We ran vdW-DF-cx on CsNaSe (space group P-6m2, no. 187) and found that its mean electron effective mass is 0.25 m_e.

When Kr (space group Pm-3n, no. 223) is calculated with r²SCAN+D3(BJ), the lowest optical phonon at the zone centre (negative if imaginary) is 10.97 cm⁻¹.

We ran HSE06+D3(BJ) on ZrTi2SSe5 (space group P3m1) and found that its elastic constant C44 is 23.57 GPa and its Poisson's ratio (Hill average) is 0.191.

We ran PBEsol on FrAlTe2 (space group P6_3/mmc, no. 194) and found that its bulk modulus is 34 GPa.

We ran SOGGA on Li2MgHgSb2 (space group P-4m2, no. 115) and found that its bulk modulus is 42 GPa.

We ran LDA on AuCu (space group P-6m2, no. 187) and found that its density of states within about 0.2 eV of the Fermi level is 0.316 states/eV per atom and its mean Fermi velocity is 10.78 10⁵ m/s.

We ran r²SCAN on ZnSnS3 (space group R-3) and found that its mean electron effective mass is 0.19 m_e.

When HfMo2O8 (space group P-3m1, no. 164) is calculated with MVS, the hole mass (harmonic mean over directions) is 4.293 m_e.

When Ca4MgTe5 (space group Immm, no. 71) ((001)-plane biaxial strain: +2%, cell clamped out of plane) is calculated with LDA, the energy relative to the unstrained cell is 7.682 meV/atom and the mean in-plane stress, positive in tension is 1.997 GPa.

When Ba2Ag5LaSe5S (space group Cm, no. 8) is calculated with PBEsol (remark: doubtful), the static dielectric constant is 15.8.

We ran PBEsol0 on CdHg6Te7 (space group R3m, no. 160) and found that its volume is 33.8 Å³/atom.

We ran SevenNet-l3i5 (machine-learned potential) on LaLiOSe (space group P4/nmm) and found that its lowest optical phonon at the zone centre (negative if imaginary) is 61.02 cm⁻¹.

When AgAlSn (space group F-43m, no. 216) is calculated with r²SCAN, the volume is 21.9 Å³/atom.

We ran PBEsol+DMFT on Co2PdPt5 (space group I4/mmm) (+2.4% uniaxial strain along [001]) and found that its largest lasting moment of a d shell in the paramagnet is 1.764 μB, its largest instantaneous moment of a d shell is 1.978 μB and its mass enhancement of the quasiparticles is 3.832.

We ran HSE06 on ThCr2Si2-type SrCo2Si2 (space group I4/mmm) and found that its formation energy is -0.32 eV/atom.

When NiAs-type SnCu (biaxially strained by +2.4% in the (10-10) plane) is calculated with PBEsol (remark: without LO-TO splitting), the highest zone-center phonon frequency is 208 cm-1.

We ran HSE06 on ZnTeO4 (space group P2/c, no. 13) (pressurized to 8 GPa) and found that its lattice constant a is 4.628 Å, its lattice constant b is 5.561 Å, its lattice constant c is 4.972 Å, its density is 6.682 g/cm³, its mean distance to the nearest neighbour is 1.893 Å and its shortest distance from Zn to its first shell of neighbours is 1.992 Å.

When IrPdCuGa (space group F-43m, no. 216) (biaxially strained by -2% in the (001) plane) is calculated with r²SCAN (remark: without LO-TO splitting), the highest zone-center phonon frequency is 222 cm-1.

We ran vdW-DF3-opt1 on HfTiSnS6 (space group R3) and found that its formation energy is -1.19 eV/atom.

We ran PBEsol on CaHgO2 (space group R-3m, no. 166) and found that its calculated smallest direct gap is 2.859 eV.

When CaCu2Te2 (space group P-3m1, no. 164) is calculated with BEEF-vdW, the formation energy is -0.62 eV/atom.

When Cu3Co (space group Pmmm, no. 47) is calculated with r²SCAN, the volume is 11.4 Å³/atom.

When SrRhGe3 (space group I4mm, no. 107) is calculated with HSE06 (remark: without LO-TO splitting), the highest zone-center phonon frequency is 240 cm-1.

When Ti2Ir (space group I4/mmm, no. 139) is calculated with MACE-MPA-0 (machine-learned potential) (remark: without LO-TO splitting), the highest zone-center phonon frequency is 369 cm-1.